| formula | space group | case | functional | remark | result |
|---|---|---|---|---|---|
| TaTiN$_2$ | I4$_1$/amd | interstitial F diffusion, at the highest saddle for diffusion within the (001) plane, F next to 1 Ti and 1 Ta and 2 N, host N displaced off the lattice sites | r2SCAN | the real crystal is probably full of vacancies, unlike this ideal one | lower vibrational energy ħω of F perpendicular to the migration path (host atoms fixed) 68 meV; energy ħω of the higher of the two F modes transverse to the diffusion path (frozen lattice) 79 meV |
| zirconium disilicide | Cmcm | F at a vacancy trap on the Si sublattice, lowest-energy Si site, F coordinated by 2 Zr and 3 Si | r2SCAN | - | F LVM energy (lowest of 3 modes, fixed host) 22 meV; second-lowest of the three local vibrational mode energies of F (host atoms fixed) 34 meV; highest vibrational mode energy ħω of F (host atoms fixed) 36 meV |